DFT results

RhSi (Pnma, no. 62), Si_Rh by PBEsol + dilute-defect thermodynamics with r²SCAN vibrations (remark: not checked against measurements) → log10 of the equilibrium defect site fraction (per lattice site) at 400 °C, on-stoichiometry -20.6, log10 of the equilibrium defect site fraction (per lattice site) at 400 °C, 0.2 at.% Rh excess -38.7, log10 of the equilibrium defect site fraction (per lattice site) at 400 °C, 0.2 at.% Si excess -2.7
Al3Hf (I4/mmm, no. 139), Hf_Al, multiplicity 2, point symmetry D_4h, Strukturbericht D0_22 by RPBE + dilute-defect thermodynamics with r²SCAN vibrations (remark: not checked against measurements) → log10 of the equilibrium defect site fraction (per lattice site) at 400 °C, on-stoichiometry -8.2, log10 of the equilibrium defect site fraction (per lattice site) at 400 °C, 0.2 at.% Al excess -18.5, log10 of the equilibrium defect site fraction (per lattice site) at 400 °C, 0.2 at.% Hf excess -2.7
OsSi (Pm-3m, no. 221), Si_Os by RPBE + dilute-defect thermodynamics with r²SCAN vibrations (remark: not checked against measurements; uses lower magnetic states in which it wasn't relaxed) → log10 of the equilibrium defect site fraction (per lattice site) at 400 °C, on-stoichiometry -21.4, log10 of the equilibrium defect site fraction (per lattice site) at 400 °C, 0.2 at.% Os excess -30.7, log10 of the equilibrium defect site fraction (per lattice site) at 400 °C, 0.2 at.% Si excess -12.0
Al2Pt (Fm-3m, no. 225), Pt_Al by PBEsol + dilute-defect thermodynamics with r²SCAN vibrations (remark: not checked against measurements) → log10 of the equilibrium defect site fraction (per lattice site) at 400 °C, on-stoichiometry -19.2, log10 of the equilibrium defect site fraction (per lattice site) at 400 °C, 0.2 at.% Al excess -22.5, log10 of the equilibrium defect site fraction (per lattice site) at 400 °C, 0.2 at.% Pt excess -17.5
AlZr3 (Pm-3m, no. 221), Al_Zr by RPBE + dilute-defect thermodynamics with r²SCAN vibrations (remark: not checked against measurements) → log10 of the equilibrium defect site fraction (per lattice site) at 400 °C, on-stoichiometry -5.2, log10 of the equilibrium defect site fraction (per lattice site) at 400 °C, 0.2 at.% Al excess -2.7, log10 of the equilibrium defect site fraction (per lattice site) at 400 °C, 0.2 at.% Zr excess -7.6
Mo3Si (Pm-3n, no. 223), molybdenum antisite on the silicon site paired with silicon interstitial, most stable configuration found by RPBE + dilute-defect thermodynamics with r²SCAN vibrations (remark: not checked against measurements) → log10 of the equilibrium defect site fraction (per lattice site) at 400 °C, on-stoichiometry -45.6, log10 of the equilibrium defect site fraction (per lattice site) at 400 °C, 0.2 at.% Mo excess -43.5, log10 of the equilibrium defect site fraction (per lattice site) at 400 °C, 0.2 at.% Si excess -47.6
Al2Ca (Fd-3m, no. 227), Al_Ca by RPBE + dilute-defect thermodynamics with r²SCAN vibrations (remark: not checked against measurements) → log10 of the equilibrium defect site fraction (per lattice site) at 400 °C, on-stoichiometry -8.3, log10 of the equilibrium defect site fraction (per lattice site) at 400 °C, 0.2 at.% Al excess -2.7, log10 of the equilibrium defect site fraction (per lattice site) at 400 °C, 0.2 at.% Ca excess -15.6
Al3Ni5 (Cmmm, no. 65), Ni_Al, site multiplicity 2, site symmetry mmm, a < b by PBEsol + dilute-defect thermodynamics with r²SCAN vibrations (remark: not checked against measurements) → log10 of the equilibrium defect site fraction (per lattice site) at 400 °C, on-stoichiometry -4.0, log10 of the equilibrium defect site fraction (per lattice site) at 400 °C, 0.2 at.% Al excess -5.3, log10 of the equilibrium defect site fraction (per lattice site) at 400 °C, 0.2 at.% Ni excess -2.7
AlCu3 (Pmmn, no. 59), V_Al, cell chosen so that a < b by RPBE + dilute-defect thermodynamics with r²SCAN vibrations (remark: the same calculation in r2SCAN missed its lab check on diffusion in compounds) → log10 of the equilibrium defect site fraction (per lattice site) at 400 °C, on-stoichiometry -9.4, log10 of the equilibrium defect site fraction (per lattice site) at 400 °C, 0.2 at.% Al excess -9.6, log10 of the equilibrium defect site fraction (per lattice site) at 400 °C, 0.2 at.% Cu excess -9.3
CoSi2 (Fm-3m, no. 225), V_Co by PBEsol + dilute-defect thermodynamics with r²SCAN vibrations (remark: the same calculation in r2SCAN missed its lab check on diffusion in compounds; the vibrations may not be converged with the k-points) → log10 of the equilibrium defect site fraction (per lattice site) at 400 °C, on-stoichiometry -6.3, log10 of the equilibrium defect site fraction (per lattice site) at 400 °C, 0.2 at.% Co excess -9.8, log10 of the equilibrium defect site fraction (per lattice site) at 400 °C, 0.2 at.% Si excess -3.8
Al3Zr (I4/mmm, no. 139), V_Zr, D0_23 structure by PBEsol + dilute-defect thermodynamics with r²SCAN vibrations (remark: the same calculation in r2SCAN missed its lab check on diffusion in compounds) → log10 of the equilibrium defect site fraction (per lattice site) at 400 °C, on-stoichiometry -11.5, log10 of the equilibrium defect site fraction (per lattice site) at 400 °C, 0.2 at.% Al excess -3.9, log10 of the equilibrium defect site fraction (per lattice site) at 400 °C, 0.2 at.% Zr excess -18.1
SiTa2 (I4/mcm, no. 140), Ta_i, most favourable hollow-site position identified, excluding dumbbell configurations by PBEsol + dilute-defect thermodynamics with r²SCAN vibrations (remark: not checked against measurements) → log10 of the equilibrium defect site fraction (per lattice site) at 400 °C, on-stoichiometry -55.1, log10 of the equilibrium defect site fraction (per lattice site) at 400 °C, 0.2 at.% Si excess -60.0, log10 of the equilibrium defect site fraction (per lattice site) at 400 °C, 0.2 at.% Ta excess -48.5
Al3Ru2 (I4/mmm, no. 139), V_Ru by PBEsol + dilute-defect thermodynamics with r²SCAN vibrations (remark: the same calculation in r2SCAN missed its lab check on diffusion in compounds; uses lower magnetic states in which it wasn't relaxed) → log10 of the equilibrium defect site fraction (per lattice site) at 400 °C, on-stoichiometry -14.8, log10 of the equilibrium defect site fraction (per lattice site) at 400 °C, 0.2 at.% Al excess -7.9, log10 of the equilibrium defect site fraction (per lattice site) at 400 °C, 0.2 at.% Ru excess -21.6
SiTi (Pnma, no. 62), Ti_Si by RPBE + dilute-defect thermodynamics with r²SCAN vibrations (remark: not checked against measurements) → log10 of the equilibrium defect site fraction (per lattice site) at 400 °C, on-stoichiometry -22.1, log10 of the equilibrium defect site fraction (per lattice site) at 400 °C, 0.2 at.% Si excess -41.2, log10 of the equilibrium defect site fraction (per lattice site) at 400 °C, 0.2 at.% Ti excess -2.7
Ru2Si (Pnma, no. 62), Si_Ru, site with mult. 4 and site symm. .m., lowest in energy of those found by PBEsol + dilute-defect thermodynamics with r²SCAN vibrations (remark: not checked against measurements) → log10 of the equilibrium defect site fraction (per lattice site) at 400 °C, on-stoichiometry -7.3, log10 of the equilibrium defect site fraction (per lattice site) at 400 °C, 0.2 at.% Ru excess -12.0, log10 of the equilibrium defect site fraction (per lattice site) at 400 °C, 0.2 at.% Si excess -2.7
Al3Ni2 (P-3m1, no. 164), Ni_Al, Wyckoff multiplicity 2, site symmetry 3m. by r²SCAN + dilute-defect thermodynamics with r²SCAN vibrations (remark: not checked against measurements) → log10 of the equilibrium defect site fraction (per lattice site) at 400 °C, on-stoichiometry -18.4, log10 of the equilibrium defect site fraction (per lattice site) at 400 °C, 0.2 at.% Al excess -20.3, log10 of the equilibrium defect site fraction (per lattice site) at 400 °C, 0.2 at.% Ni excess -15.5